Relaxed structures from a DFT study of these cases:
- a Ga vacancy with added 2 H near the interface of pseudomorphic Al0.25Ga0.75N on GaN(0001)
- a Ga vacancy near the interface of pseudomorphic Al0.25Ga0.75N on GaN(0001)

They can include metastable forms and reference structures, such as a clean host or a free molecule. Learned potentials proposed many of the starting structures, and made any amorphous part.

A periodic cell (Al20Ga139H2N160, charge +1), relaxed in r2SCAN:
321
Lattice="12.7344 0 0 0 11.0283 0 0 0 25.7721" pbc="T T T"
N 3.182 1.838 0.669
N 6.365 1.84 0.713
N 9.549 1.839 0.668
N 12.733 1.84 0.714
N 1.588 4.594 0.714
N 4.776 4.594 0.713
N 7.956 4.594 0.712
N 11.142 4.594 0.713
N 3.182 7.354 0.714
N 6.366 7.352 0.666
N 9.549 7.354 0.712
N 12.732 7.352 0.668
N 1.592 10.108 0.714
N 4.772 10.108 0.714
N 7.959 10.108 0.713
N 11.139 10.108 0.713
Ga 1.595 0.922 1.338
Ga 4.769 0.922 1.337
Ga 7.963 0.922 1.337
Ga 11.136 0.922 1.337
Ga 3.182 3.67 1.337
Ga 6.366 3.676 1.349
Ga 9.549 3.67 1.337
Ga 12.733 3.676 1.349
Ga 1.585 6.436 1.338
Ga 4.779 6.436 1.337
Ga 7.952 6.436 1.337
Ga 11.146 6.436 1.337
Ga 3.182 9.19 1.349
Ga 6.366 9.183 1.337
Ga 9.55 9.19 1.349
Ga 12.733 9.184 1.338
N 1.593 0.92 3.294
N 4.773 0.919 3.294
N 7.96 0.92 3.293
N 11.14 0.92 3.294
N 3.183 3.674 3.294
N 6.367 3.676 3.301
N 9.55 3.674 3.293
N 12.733 3.676 3.301
N 1.589 6.434 3.294
N 4.777 6.433 3.294
N 7.956 6.434 3.293
N 11.143 6.434 3.293
N -0.001 9.188 3.294
N 3.183 9.19 3.302
N 6.367 9.187 3.293
N 9.55 9.19 3.301
Ga -0.001 1.836 3.931
Ga 3.183 1.837 3.934
Ga 6.366 1.836 3.931
Ga 9.55 1.837 3.934
Ga 1.592 4.595 3.931
Ga 4.774 4.594 3.931
Ga 7.959 4.595 3.931
Ga 11.141 4.595 3.932
Ga 3.183 7.35 3.931
Ga -0.001 7.351 3.935
Ga 6.367 7.351 3.934
Ga 9.55 7.35 3.931
Ga 1.59 10.109 3.931
Ga 4.775 10.108 3.931
Ga 7.957 10.108 3.93
Ga 11.143 10.109 3.931
N 0.001 1.837 5.886
N 3.185 1.837 5.888
N 6.368 1.837 5.886
N 9.551 1.838 5.888
N 1.593 4.595 5.886
N 4.776 4.595 5.887
N 7.96 4.595 5.886
N 11.143 4.595 5.887
N 0.001 7.352 5.889
N 3.185 7.351 5.887
N 6.368 7.351 5.888
N 9.552 7.351 5.887
N 1.593 10.109 5.887
N 4.777 10.108 5.886
N 7.96 10.109 5.886
N 11.144 10.109 5.886
Ga 1.593 0.918 6.524
Ga 4.777 0.918 6.524
Ga 7.96 0.918 6.523
Ga 11.145 0.918 6.524
Ga 0.001 3.676 6.524
Ga 3.185 3.676 6.524
Ga 6.369 3.675 6.524
Ga 9.552 3.676 6.524
Ga 1.594 6.432 6.524
Ga 4.777 6.432 6.524
Ga 7.961 6.432 6.524
Ga 11.144 6.433 6.525
Ga 0.002 9.19 6.524
Ga 3.185 9.189 6.524
Ga 6.369 9.19 6.523
Ga 9.553 9.19 6.524
N 1.593 0.918 8.478
N 4.776 0.917 8.478
N 7.96 0.918 8.478
N 11.144 0.919 8.477
N 0.001 3.676 8.48
N 3.184 3.675 8.478
N 6.368 3.675 8.48
N 9.552 3.676 8.479
N 1.594 6.432 8.478
N 4.777 6.432 8.478
N 7.961 6.432 8.479
N 11.144 6.433 8.479
N 0.002 9.19 8.478
N 3.185 9.189 8.481
N 6.369 9.19 8.478
N 9.552 9.19 8.48
Ga 0.002 1.836 9.116
Ga 3.185 1.837 9.114
Ga 6.368 1.835 9.116
Ga 9.552 1.837 9.113
Ga 1.594 4.595 9.117
Ga 4.775 4.594 9.115
Ga 7.961 4.595 9.117
Ga 11.143 4.595 9.115
Ga 3.185 7.349 9.117
Ga 0.002 7.352 9.114
Ga 6.369 7.351 9.113
Ga 9.553 7.35 9.116
Ga 1.593 10.109 9.117
Ga 4.778 10.108 9.116
Ga 7.959 10.109 9.114
Ga 11.146 10.11 9.115
N 0.003 1.836 11.071
N 3.185 1.837 11.067
N 6.368 1.833 11.07
N 9.552 1.837 11.065
N 1.596 4.596 11.072
N 4.773 4.595 11.07
N 7.962 4.595 11.074
N 11.142 4.596 11.071
N 3.187 7.349 11.073
N 0.004 7.352 11.066
N 6.37 7.351 11.067
N 9.553 7.35 11.073
N 1.593 10.11 11.073
N 4.78 10.108 11.073
N 7.959 10.111 11.07
N 11.149 10.112 11.07
Ga 1.595 0.919 11.711
Ga 4.775 0.917 11.712
Ga 7.962 0.92 11.711
Ga 11.144 0.921 11.709
Ga 0.003 3.676 11.699
Ga 3.185 3.673 11.711
Ga 6.365 3.672 11.696
Ga 9.554 3.672 11.707
Ga 1.594 6.433 11.712
Ga 4.78 6.432 11.71
Ga 7.96 6.434 11.709
Ga 11.15 6.433 11.707
Ga 0.004 9.188 11.711
Ga 3.187 9.188 11.703
Ga 6.371 9.187 11.71
Ga 9.555 9.194 11.695
N -0.001 3.678 13.647
N 6.364 3.671 13.643
N 3.188 9.187 13.65
N 9.555 9.196 13.643
N 1.623 0.936 13.67
N 4.744 0.932 13.67
N 7.99 0.937 13.671
N 11.114 0.94 13.668
N 3.183 3.638 13.671
N 9.551 3.639 13.668
N 4.811 6.446 13.669
N 7.937 6.447 13.677
N 1.565 6.451 13.671
N 11.177 6.452 13.668
N 0.003 9.155 13.67
N 6.374 9.153 13.67
Ga 0.002 1.839 14.286
Al 3.184 1.835 14.275
Ga 6.364 1.832 14.285
Al 9.552 1.836 14.273
Ga 1.592 4.595 14.287
Ga 4.774 4.593 14.289
Ga 7.956 4.591 14.259
Ga 11.143 4.596 14.283
Ga 3.191 7.349 14.292
Al 6.377 7.345 14.287
Al 0.006 7.353 14.273
Ga 9.555 7.357 14.259
Ga 1.597 10.108 14.288
Ga 4.781 10.103 14.292
Ga 7.961 10.11 14.289
Ga 11.149 10.114 14.284
N 3.179 1.839 16.169
N 9.55 1.838 16.168
N 0.001 1.879 16.242
N 6.356 1.859 16.242
N 7.91 4.472 16.218
N 1.555 4.579 16.243
N 4.796 4.573 16.246
N 11.169 4.581 16.243
N 0.001 7.355 16.168
N 3.172 7.384 16.246
N 6.261 7.414 16.15
N 9.636 7.457 16.217
N 1.625 10.092 16.244
N 4.74 10.098 16.246
N 7.992 10.1 16.246
N 11.125 10.108 16.241
H 7.846 5.426 16.577
H 8.777 7.036 16.577
Al 0 3.677 16.846
Al 3.186 9.186 16.846
Ga 1.596 0.923 16.85
Ga 4.76 0.917 16.854
Ga 7.96 0.926 16.852
Ga 11.143 0.932 16.85
Al 6.322 3.64 16.857
Ga 3.173 3.67 16.851
Ga 9.571 3.654 16.861
Ga 1.585 6.436 16.853
Ga 4.793 6.435 16.86
Ga 11.174 6.428 16.861
Ga 0.005 9.187 16.851
Ga 6.377 9.174 16.861
Al 9.564 9.247 16.856
N 6.355 3.671 18.74
N 12.727 3.679 18.737
N 3.179 9.191 18.739
N 9.55 9.202 18.74
N 1.62 0.94 18.806
N 4.735 0.942 18.809
N 7.988 0.942 18.808
N 11.107 0.942 18.806
N 3.175 3.64 18.808
N 9.547 3.637 18.808
N 1.55 6.453 18.808
N 4.792 6.451 18.814
N 11.174 6.455 18.808
N 6.36 9.165 18.814
N 12.731 9.155 18.807
N 7.92 6.455 18.951
Al 3.177 1.84 19.413
Ga 6.361 1.841 19.418
Al 9.547 1.837 19.413
Ga 12.731 1.848 19.413
Ga 1.58 4.594 19.414
Ga 4.771 4.594 19.415
Ga 7.946 4.595 19.394
Ga 11.143 4.594 19.415
Ga 3.174 7.36 19.414
Al 6.354 7.358 19.392
Ga 9.543 7.363 19.395
Al 12.732 7.356 19.414
Ga 1.595 10.109 19.412
Ga 4.761 10.11 19.415
Ga 7.959 10.11 19.416
Ga 11.139 10.112 19.416
N 3.178 1.84 21.301
N 9.548 1.839 21.301
N 6.354 7.359 21.307
N 12.73 7.354 21.302
N 6.361 1.875 21.372
N 12.731 1.878 21.37
N 1.553 4.578 21.371
N 4.801 4.577 21.372
N 7.921 4.572 21.373
N 11.171 4.578 21.371
N 3.175 7.392 21.372
N 9.551 7.395 21.374
N 1.62 10.092 21.37
N 4.735 10.094 21.372
N 7.987 10.094 21.372
N 11.108 10.094 21.371
Ga 1.593 0.924 21.974
Ga 4.761 0.924 21.975
Ga 7.961 0.926 21.976
Ga 11.134 0.925 21.975
Ga 3.176 3.669 21.975
Al 6.358 3.674 21.973
Ga 9.549 3.668 21.972
Al 12.731 3.677 21.975
Ga 1.579 6.438 21.975
Ga 4.77 6.437 21.973
Ga 7.945 6.44 21.958
Ga 11.147 6.438 21.973
Al 3.177 9.191 21.976
Ga 6.36 9.19 21.973
Al 9.548 9.197 21.973
Ga 12.731 9.185 21.975
N 1.623 0.94 23.931
N 4.737 0.94 23.932
N 7.99 0.94 23.931
N 11.105 0.94 23.931
N 3.179 3.636 23.931
N 9.546 3.637 23.93
N 6.364 3.677 23.867
N 12.73 3.677 23.868
N 1.553 6.453 23.932
N 4.805 6.453 23.931
N 7.921 6.453 23.923
N 11.173 6.454 23.93
N 3.179 9.191 23.869
N 6.363 9.151 23.931
N 9.547 9.191 23.867
N 12.731 9.151 23.931
Al 3.179 1.838 24.542
Ga 6.364 1.841 24.532
Al 9.548 1.837 24.541
Ga 12.731 1.843 24.533
Ga 1.584 4.593 24.533
Ga 4.775 4.592 24.531
Ga 7.952 4.595 24.53
Ga 11.143 4.593 24.532
Ga 3.179 7.357 24.533
Al 6.364 7.352 24.537
Ga 9.546 7.356 24.53
Al 12.731 7.353 24.541
Ga 1.592 10.108 24.533
Ga 4.767 10.108 24.532
Ga 7.959 10.107 24.532
Ga 11.137 10.108 24.532

A periodic cell (Al20Ga139H2N160, net moment 1 μB), relaxed in r2SCAN:
321
Lattice="12.7344 0 0 0 11.0283 0 0 0 25.7721" pbc="T T T"
N 3.182 1.838 0.668
N 6.366 1.839 0.713
N 9.549 1.838 0.667
N 12.733 1.84 0.713
N 1.589 4.594 0.714
N 4.776 4.594 0.713
N 7.956 4.594 0.71
N 11.143 4.594 0.713
N 3.182 7.354 0.714
N 6.366 7.352 0.666
N 9.549 7.354 0.711
N 12.733 7.352 0.668
N 1.592 10.108 0.714
N 4.772 10.108 0.713
N 7.959 10.108 0.713
N 11.139 10.108 0.713
Ga 1.595 0.922 1.339
Ga 4.769 0.922 1.339
Ga 7.963 0.922 1.338
Ga 11.136 0.922 1.339
Ga 3.182 3.67 1.339
Ga 6.366 3.676 1.349
Ga 9.549 3.67 1.337
Ga 1.585 6.436 1.339
Ga 4.779 6.436 1.338
Ga 7.952 6.436 1.337
Ga 11.146 6.436 1.338
Ga 6.366 9.184 1.338
Ga 9.549 9.189 1.35
Ga 12.733 9.184 1.339
Ga 12.733 3.676 1.35
Ga 3.182 9.19 1.351
N 1.592 0.921 3.294
N 4.772 0.921 3.294
N 7.959 0.921 3.293
N 11.139 0.921 3.294
N 3.182 3.675 3.294
N 6.366 3.677 3.3
N 9.549 3.675 3.293
N 12.732 3.677 3.301
N 1.588 6.435 3.294
N 4.776 6.435 3.293
N 7.955 6.435 3.293
N 11.142 6.435 3.293
N 3.182 9.191 3.302
N 6.366 9.189 3.293
N 9.549 9.191 3.301
N 12.732 9.189 3.294
Ga 3.182 1.839 3.935
Ga 6.366 1.838 3.931
Ga 9.549 1.839 3.935
Ga 12.733 1.838 3.932
Ga 1.591 4.596 3.932
Ga 4.773 4.596 3.931
Ga 7.958 4.596 3.931
Ga 11.14 4.596 3.931
Ga 3.182 7.352 3.932
Ga 6.366 7.353 3.935
Ga 9.549 7.352 3.932
Ga 12.732 7.353 3.935
Ga 1.589 10.111 3.932
Ga 4.775 10.111 3.932
Ga 7.957 10.111 3.932
Ga 11.142 10.111 3.932
N 3.182 1.84 5.888
N 6.366 1.84 5.886
N 9.549 1.84 5.888
N 12.733 1.839 5.886
N 1.591 4.597 5.886
N 4.774 4.597 5.886
N 7.958 4.598 5.886
N 11.141 4.597 5.886
N 3.182 7.354 5.886
N 6.366 7.354 5.888
N 9.549 7.354 5.886
N 12.732 7.354 5.888
N 1.59 10.111 5.886
N 4.775 10.112 5.887
N 7.957 10.112 5.887
N 11.141 10.112 5.887
Ga 1.59 0.921 6.524
Ga 4.774 0.921 6.524
Ga 7.957 0.921 6.524
Ga 11.141 0.921 6.524
Ga 3.182 3.678 6.523
Ga 6.366 3.678 6.524
Ga 9.549 3.679 6.524
Ga 12.732 3.678 6.524
Ga 1.59 6.435 6.523
Ga 4.774 6.435 6.524
Ga 7.958 6.435 6.524
Ga 11.14 6.435 6.524
Ga 3.182 9.193 6.523
Ga 6.366 9.193 6.525
Ga 9.549 9.192 6.524
Ga 12.732 9.193 6.524
N 1.59 0.922 8.478
N 4.774 0.923 8.478
N 7.957 0.923 8.478
N 11.14 0.923 8.478
N 3.182 3.679 8.477
N 6.366 3.679 8.479
N 9.549 3.679 8.477
N 12.732 3.679 8.479
N 1.59 6.436 8.476
N 4.774 6.436 8.478
N 7.957 6.436 8.478
N 11.14 6.436 8.478
N 3.182 9.194 8.479
N 6.366 9.194 8.479
N 9.549 9.193 8.481
N 12.732 9.194 8.477
Ga 3.182 1.841 9.114
Ga 6.366 1.841 9.118
Ga 9.549 1.842 9.116
Ga 12.732 1.84 9.116
Ga 1.591 4.598 9.115
Ga 4.773 4.597 9.115
Ga 7.959 4.599 9.117
Ga 11.139 4.598 9.116
Ga 3.181 7.354 9.113
Ga 6.366 7.355 9.115
Ga 9.549 7.354 9.117
Ga 12.733 7.355 9.112
Ga 1.589 10.113 9.115
Ga 4.774 10.114 9.115
Ga 7.957 10.115 9.116
Ga 11.142 10.114 9.116
N 3.182 1.841 11.066
N 6.366 1.841 11.073
N 9.548 1.844 11.068
N 12.733 1.839 11.071
N 1.593 4.599 11.07
N 4.772 4.598 11.069
N 7.96 4.601 11.07
N 11.138 4.599 11.07
N -0.001 7.357 11.064
N 3.18 7.354 11.068
N 6.366 7.356 11.069
N 9.549 7.353 11.074
N 1.588 10.114 11.07
N 4.775 10.116 11.07
N 7.955 10.117 11.071
N 11.144 10.116 11.071
Ga 1.591 0.924 11.71
Ga 4.774 0.926 11.712
Ga 7.959 0.928 11.715
Ga 11.138 0.926 11.711
Ga 3.182 3.677 11.71
Ga 6.369 3.683 11.707
Ga 9.546 3.681 11.72
Ga 12.732 3.679 11.699
Ga 1.588 6.436 11.707
Ga 4.771 6.435 11.702
Ga 7.956 6.434 11.714
Ga 11.145 6.435 11.706
Ga 3.182 9.195 11.697
Ga 6.365 9.196 11.705
Ga 9.549 9.197 11.696
Ga 12.733 9.193 11.709
N -0.001 3.679 13.646
N 6.367 3.687 13.648
N 3.182 9.194 13.645
N 9.55 9.198 13.645
N 1.621 0.94 13.669
N 4.743 0.943 13.671
N 7.988 0.944 13.674
N 11.109 0.943 13.67
N 3.181 3.643 13.67
N 9.548 3.65 13.672
N 1.559 6.452 13.666
N 4.798 6.453 13.66
N 7.926 6.461 13.677
N 11.177 6.454 13.664
N 6.364 9.163 13.666
N 12.733 9.158 13.669
Al 6.358 7.357 14.236
Al 3.182 1.841 14.273
Ga 12.733 1.842 14.286
Ga 6.366 1.853 14.295
Al 9.548 1.85 14.282
Ga 1.59 4.596 14.286
Ga 4.776 4.595 14.287
Ga 11.139 4.596 14.287
Al 0.002 7.355 14.268
Ga 3.179 7.355 14.28
Ga 9.552 7.355 14.255
Ga 1.59 10.113 14.285
Ga 4.772 10.117 14.285
Ga 7.958 10.117 14.284
Ga 11.142 10.117 14.285
Ga 7.957 4.611 14.351
N 6.276 7.389 16.139
N 3.179 1.835 16.168
N 9.561 1.832 16.174
N 0.003 1.873 16.243
N 6.352 1.867 16.25
N 1.559 4.575 16.244
N 4.797 4.575 16.244
N 11.179 4.575 16.244
N 0.014 7.357 16.163
N 3.172 7.39 16.239
N 9.645 7.432 16.218
N 1.623 10.093 16.242
N 4.741 10.087 16.243
N 7.989 10.093 16.244
N 11.117 10.094 16.243
N 7.923 4.515 16.251
H 7.046 6.813 16.486
H 8.876 6.843 16.543
Ga 1.596 0.923 16.848
Ga 4.764 0.922 16.847
Ga 7.964 0.94 16.844
Ga 11.138 0.928 16.847
Ga 3.181 3.663 16.847
Al 6.384 3.692 16.846
Ga 9.522 3.695 16.844
Al 12.733 3.672 16.843
Ga 1.586 6.434 16.845
Ga 0.003 9.185 16.847
Al 3.179 9.19 16.843
Ga 4.736 6.417 16.853
Ga 11.196 6.417 16.85
Ga 6.368 9.207 16.857
Al 9.554 9.224 16.853
N 0 3.674 18.736
N 6.356 3.666 18.744
N 3.18 9.187 18.735
N 9.551 9.194 18.738
N 1.623 0.936 18.806
N 4.735 0.934 18.806
N 7.99 0.935 18.806
N 11.113 0.934 18.807
N 3.18 3.636 18.806
N 9.559 3.628 18.809
N 1.557 6.449 18.804
N 4.796 6.449 18.803
N 11.185 6.449 18.802
N 0 9.149 18.805
N 6.362 9.156 18.805
N 7.927 6.446 19.007
Ga 0 1.844 19.411
Al 3.18 1.837 19.41
Ga 6.362 1.838 19.409
Al 9.553 1.833 19.407
Ga 1.585 4.588 19.41
Ga 4.779 4.585 19.413
Ga 7.954 4.557 19.392
Ga 11.146 4.585 19.411
Al 0.005 7.351 19.412
Ga 3.174 7.358 19.413
Al 6.329 7.367 19.412
Ga 9.58 7.368 19.406
Ga 1.596 10.106 19.411
Ga 4.76 10.109 19.412
Ga 7.963 10.107 19.414
Ga 11.142 10.109 19.413
N 3.181 1.836 21.3
N 9.551 1.833 21.298
N 0.001 7.351 21.299
N 6.358 7.354 21.303
N -0.001 1.875 21.369
N 6.364 1.87 21.369
N 1.557 4.574 21.369
N 4.805 4.574 21.37
N 7.925 4.564 21.371
N 11.176 4.574 21.369
N 3.18 7.389 21.37
N 9.556 7.391 21.371
N 1.623 10.089 21.369
N 4.739 10.088 21.369
N 7.99 10.088 21.369
N 11.11 10.088 21.369
Ga 1.597 0.921 21.974
Ga 4.766 0.921 21.974
Ga 7.964 0.922 21.973
Ga 11.136 0.921 21.974
Al -0.001 3.674 21.975
Ga 3.18 3.666 21.974
Al 6.364 3.671 21.973
Ga 9.551 3.663 21.972
Ga 1.583 6.434 21.976
Ga 4.774 6.431 21.977
Ga 7.951 6.429 21.961
Ga 11.152 6.432 21.976
Ga -0.001 9.181 21.975
Al 3.181 9.188 21.976
Ga 6.365 9.186 21.977
Al 9.55 9.192 21.975
N 1.625 0.938 23.93
N 4.738 0.937 23.93
N 7.992 0.938 23.93
N 11.107 0.937 23.93
N 3.181 3.634 23.93
N 9.55 3.634 23.929
N 6.364 3.674 23.866
N 12.733 3.675 23.867
N 1.555 6.452 23.931
N 4.808 6.452 23.931
N 7.923 6.452 23.922
N 11.176 6.452 23.93
N 6.365 9.149 23.93
N 12.733 9.149 23.93
N 3.182 9.189 23.867
N 9.549 9.189 23.866
Al 3.182 1.837 24.542
Ga 6.366 1.841 24.533
Al 9.55 1.837 24.541
Ga 12.733 1.841 24.533
Ga 1.586 4.591 24.534
Ga 4.778 4.59 24.533
Ga 7.954 4.592 24.529
Ga 11.145 4.591 24.533
Al -0.001 7.351 24.543
Ga 3.182 7.356 24.535
Al 6.367 7.35 24.54
Ga 9.548 7.354 24.531
Ga 1.594 10.106 24.534
Ga 4.769 10.106 24.534
Ga 7.962 10.106 24.534
Ga 11.138 10.106 24.534

A periodic cell (Al20Ga139H2N160, net moment 1 μB), relaxed in r2SCAN:
321
Lattice="12.7344 0 0 0 11.0283 0 0 0 25.7721" pbc="T T T"
N 0.001 1.84 0.714
N 3.184 1.838 0.668
N 6.367 1.839 0.714
N 9.551 1.837 0.669
N 1.591 4.594 0.714
N 4.777 4.594 0.714
N 7.958 4.594 0.714
N 11.145 4.594 0.715
N 0.001 7.352 0.669
N 3.184 7.354 0.714
N 6.368 7.352 0.669
N 9.552 7.354 0.714
N 1.594 10.108 0.713
N 4.774 10.108 0.714
N 7.961 10.108 0.714
N 11.142 10.108 0.714
Ga 1.597 0.922 1.339
Ga 4.77 0.922 1.339
Ga 7.964 0.922 1.34
Ga 11.138 0.922 1.339
Ga 3.184 3.67 1.339
Ga 9.551 3.67 1.339
Ga 1.587 6.436 1.339
Ga 4.781 6.436 1.34
Ga 7.954 6.436 1.339
Ga 11.148 6.436 1.339
Ga 0.001 9.184 1.339
Ga 6.367 9.184 1.34
Ga 0.001 3.676 1.351
Ga 6.367 3.676 1.351
Ga 3.184 9.19 1.351
Ga 9.551 9.19 1.351
N 1.593 0.92 3.294
N 4.773 0.92 3.294
N 7.96 0.92 3.294
N 11.14 0.92 3.294
N -0.001 3.676 3.301
N 3.183 3.674 3.294
N 6.366 3.676 3.301
N 9.55 3.674 3.294
N 1.589 6.435 3.294
N 4.776 6.435 3.294
N 7.956 6.435 3.294
N 11.144 6.435 3.294
N -0.001 9.188 3.294
N 3.183 9.191 3.302
N 6.366 9.188 3.294
N 9.55 9.191 3.301
Ga -0.001 1.837 3.932
Ga 3.183 1.838 3.935
Ga 6.366 1.837 3.932
Ga 9.55 1.838 3.935
Ga 1.592 4.596 3.932
Ga 4.774 4.596 3.932
Ga 7.959 4.596 3.932
Ga 11.141 4.596 3.932
Ga -0.001 7.353 3.935
Ga 3.183 7.352 3.932
Ga 6.366 7.353 3.935
Ga 9.55 7.352 3.932
Ga 1.59 10.11 3.932
Ga 4.775 10.11 3.932
Ga 7.957 10.11 3.932
Ga 11.143 10.11 3.932
N 3.182 1.839 5.888
N 6.365 1.839 5.886
N 9.55 1.839 5.888
N 12.733 1.838 5.886
N 1.59 4.596 5.886
N 4.773 4.596 5.886
N 7.958 4.596 5.886
N 11.141 4.596 5.886
N 3.182 7.353 5.886
N 6.365 7.353 5.888
N 9.549 7.353 5.886
N 12.733 7.353 5.888
N 1.589 10.111 5.886
N 4.774 10.111 5.887
N 7.957 10.11 5.886
N 11.141 10.11 5.886
Ga 1.589 0.92 6.525
Ga 4.774 0.92 6.524
Ga 7.957 0.92 6.523
Ga 11.141 0.92 6.524
Ga 3.181 3.677 6.523
Ga 6.366 3.677 6.523
Ga 9.549 3.677 6.524
Ga 12.733 3.677 6.524
Ga 1.59 6.434 6.523
Ga 4.773 6.434 6.524
Ga 7.957 6.434 6.523
Ga 11.14 6.434 6.523
Ga 3.181 9.191 6.523
Ga 6.365 9.192 6.524
Ga 9.549 9.191 6.523
Ga 12.732 9.192 6.524
N 1.589 0.92 8.479
N 4.773 0.922 8.477
N 7.956 0.922 8.476
N 11.14 0.92 8.478
N 3.18 3.677 8.477
N 6.365 3.678 8.479
N 9.548 3.678 8.476
N 12.732 3.677 8.479
N 1.588 6.434 8.477
N 4.772 6.435 8.478
N 7.956 6.435 8.476
N 11.139 6.435 8.476
N 3.179 9.192 8.479
N 6.364 9.193 8.478
N 9.548 9.192 8.479
N 12.731 9.192 8.478
Ga 3.18 1.84 9.114
Ga 6.365 1.839 9.116
Ga 9.548 1.84 9.114
Ga 12.731 1.838 9.117
Ga 1.59 4.597 9.116
Ga 4.771 4.596 9.113
Ga 7.958 4.597 9.115
Ga 11.139 4.597 9.115
Ga 3.179 7.353 9.113
Ga 6.365 7.354 9.113
Ga 9.548 7.352 9.115
Ga 12.731 7.354 9.114
Ga 1.587 10.111 9.117
Ga 4.772 10.113 9.114
Ga 7.956 10.113 9.114
Ga 11.141 10.111 9.117
N 3.179 1.84 11.066
N 6.364 1.838 11.071
N 9.548 1.84 11.066
N 12.731 1.836 11.072
N 1.591 4.598 11.071
N 4.769 4.596 11.067
N 7.959 4.599 11.068
N 11.139 4.598 11.067
N 3.176 7.353 11.068
N 6.362 7.355 11.066
N 9.547 7.351 11.069
N 12.73 7.354 11.065
N 1.584 10.112 11.073
N 4.771 10.116 11.068
N 7.955 10.116 11.068
N 11.141 10.112 11.072
Ga 1.589 0.921 11.711
Ga 4.771 0.925 11.71
Ga 7.958 0.924 11.712
Ga 11.137 0.921 11.713
Ga 3.18 3.676 11.71
Ga 6.366 3.68 11.698
Ga 9.549 3.677 11.711
Ga 12.73 3.678 11.7
Ga 1.584 6.436 11.71
Ga 4.767 6.434 11.698
Ga 7.956 6.435 11.708
Ga 11.139 6.434 11.711
Ga 3.178 9.193 11.698
Ga 6.363 9.198 11.698
Ga 9.546 9.191 11.699
Ga 12.728 9.189 11.713
N 6.363 3.683 13.641
N 12.733 3.676 13.647
N 3.178 9.192 13.647
N 9.542 9.192 13.642
N 1.619 0.937 13.671
N 4.742 0.943 13.671
N 7.987 0.944 13.673
N 11.107 0.937 13.672
N 3.18 3.642 13.67
N 9.552 3.645 13.663
N 11.168 6.448 13.663
N 1.554 6.452 13.67
N 4.792 6.451 13.656
N 7.918 6.457 13.669
N 6.36 9.169 13.656
N 12.727 9.154 13.673
Al 6.35 7.363 14.218
Al 3.179 1.84 14.274
Ga 6.366 1.849 14.29
Al 9.549 1.847 14.277
Ga 12.73 1.839 14.287
Ga 1.588 4.595 14.286
Ga 4.775 4.596 14.282
Ga 7.96 4.608 14.306
Ga 11.14 4.597 14.287
Ga 9.539 7.346 14.305
Ga 3.174 7.353 14.283
Al 12.724 7.35 14.276
Ga 1.585 10.109 14.287
Ga 4.769 10.116 14.282
Ga 7.957 10.114 14.284
Ga 11.132 10.107 14.291
N 6.285 7.402 16.118
N 3.18 1.837 16.169
N 9.561 1.833 16.172
N 0.004 1.874 16.245
N 6.356 1.869 16.248
N 7.933 4.446 16.205
N 1.563 4.575 16.244
N 4.802 4.576 16.243
N 11.184 4.573 16.245
N 0.012 7.347 16.171
N 3.184 7.386 16.242
N 9.668 7.453 16.205
N 1.62 10.089 16.245
N 4.74 10.091 16.242
N 7.987 10.1 16.244
N 11.113 10.1 16.249
H 7.14 6.91 16.38
Ga 1.596 0.92 16.848
Ga 4.762 0.922 16.848
Ga 7.967 0.935 16.846
Al 0.003 3.675 16.845
Ga 3.181 3.665 16.848
Ga 9.554 3.684 16.848
Ga 1.586 6.433 16.848
Ga 11.14 6.429 16.847
Al 3.18 9.188 16.842
Ga 12.729 9.177 16.846
Ga 11.142 0.927 16.851
Al 6.362 3.68 16.853
Ga 4.76 6.42 16.852
Ga 6.369 9.214 16.852
Al 9.544 9.196 16.854
H 8.051 6.38 17.88
N 0.004 3.675 18.739
N 6.364 3.673 18.745
N 3.185 9.188 18.735
N 9.551 9.195 18.746
N 1.627 0.936 18.806
N 4.741 0.935 18.806
N 7.993 0.939 18.807
N 11.115 0.938 18.809
N 3.186 3.636 18.807
N 9.559 3.634 18.811
N 1.565 6.449 18.807
N 11.184 6.448 18.81
N 4.812 6.45 18.804
N 0.001 9.149 18.806
N 6.369 9.152 18.804
N 7.942 6.444 18.893
Ga 0.004 1.845 19.413
Al 3.184 1.836 19.411
Ga 6.366 1.839 19.412
Al 9.556 1.835 19.41
Ga 1.589 4.59 19.412
Ga 4.781 4.589 19.417
Ga 7.959 4.552 19.427
Ga 11.153 4.59 19.415
Al 0.007 7.35 19.409
Ga 3.183 7.358 19.412
Al 6.351 7.363 19.416
Ga 9.589 7.374 19.426
Ga 1.597 10.104 19.41
Ga 4.766 10.106 19.412
Ga 7.967 10.109 19.416
Ga 11.143 10.109 19.412
N 3.186 1.837 21.3
N 9.553 1.836 21.301
N 6.372 7.35 21.298
N 0.004 7.351 21.3
N 0.003 1.875 21.371
N 6.368 1.874 21.37
N 1.562 4.575 21.37
N 4.81 4.576 21.372
N 7.928 4.571 21.378
N 11.178 4.575 21.373
N 3.188 7.389 21.369
N 9.557 7.391 21.378
N 1.627 10.089 21.368
N 4.745 10.087 21.369
N 7.993 10.089 21.372
N 11.113 10.089 21.371
Ga 1.6 0.921 21.974
Ga 4.77 0.921 21.975
Ga 7.967 0.923 21.976
Ga 11.139 0.922 21.975
Al 0.003 3.675 21.976
Ga 3.185 3.667 21.976
Al 6.367 3.673 21.979
Ga 9.556 3.665 21.979
Ga 1.589 6.435 21.974
Ga 4.784 6.435 21.977
Ga 7.958 6.434 21.979
Ga 11.156 6.435 21.979
Ga 0.003 9.181 21.974
Al 3.185 9.189 21.975
Ga 6.37 9.182 21.977
Al 9.554 9.192 21.979
N 1.628 0.938 23.93
N 4.742 0.938 23.93
N 7.995 0.939 23.932
N 11.109 0.938 23.931
N 3.185 3.635 23.931
N 9.553 3.635 23.933
N 0.002 3.675 23.868
N 6.368 3.675 23.87
N 1.559 6.452 23.93
N 4.812 6.453 23.931
N 7.926 6.452 23.932
N 11.18 6.452 23.933
N 0.002 9.149 23.93
N 6.368 9.149 23.931
N 3.185 9.189 23.867
N 9.552 9.19 23.87
Ga 0.002 1.841 24.534
Al 3.185 1.837 24.543
Ga 6.368 1.841 24.535
Al 9.552 1.837 24.544
Ga 1.589 4.592 24.534
Ga 4.78 4.592 24.535
Ga 7.957 4.591 24.535
Ga 11.149 4.592 24.536
Al 0.003 7.352 24.544
Ga 3.185 7.356 24.534
Al 6.369 7.351 24.544
Ga 9.553 7.356 24.535
Ga 1.597 10.106 24.534
Ga 4.772 10.106 24.534
Ga 7.964 10.107 24.535
Ga 11.141 10.107 24.535
